{"compound": "Ti2TaCo6Al3", "space_group": "Pmm2", "system": "(001) biaxial strain, ε = +1%", "method": "DFT (PBEsol)", "unit-cell parameter a [Å]": 3.386, "b [Å]": 3.939, "unit cell dimension c [Å]": 11.24, "ρ [g/cc]": 7.879, "average nearest-neighbor distance ⟨dNN⟩ [Å]": 2.468, "minimum first-shell coordination distance d_min of Ta [Å]": 2.522}